Calculated properties

According to DFT (PBE), Ta5B2P (I4/mcm) has a magnetic moment per atom of 0.00 μB/atom.
According to DFT (r2SCAN), TiFeCoGe (F-43m) has a magnetic moment per atom of 0.00 μB/atom.
According to DFT (r2SCAN), strontium monoxide (P63/mmc) has a magnetic moment per atom of 0.00 μB/atom.
At the DFT (r2SCAN) level, Mn3AuN (Pm-3m) (remark: the magnetic order is undecided) shows a magnetic moment per atom of 2.20 μB/atom.
According to DFT (r2SCAN), K3Hg11 (Immm) has a magnetic moment per atom of 0.00 μB/atom.
At the DFT (PBE) level, AgMnF4 (P-1) shows a magnetic moment per atom of 0.67 μB/atom.
At the r2SCAN+rVV10 level, Ba2BiF (P4/nmm) shows a magnetic moment per atom of 0.00 μB/atom.
According to DFT (r2SCAN), Rb5Tl2In2I9 (Immm) has a magnetic moment per atom of 0.00 μB/atom.
At the r2SCAN+rVV10 level, NaOH·3H2O (Cm) shows a magnetic moment per atom of 0.00 μB/atom.
According to DFT (r2SCAN), Tl2ReI6 (Fm-3m) has a magnetic moment per atom of 0.00 μB/atom.
At the DFT (r2SCAN) level, CaEu2WO6 (C2/m) shows a magnetic moment per atom of 1.40 μB/atom.
According to DFT (r2SCAN), Hf3Ni3Sb2As2 (I213) has a magnetic moment per atom of 0.00 μB/atom.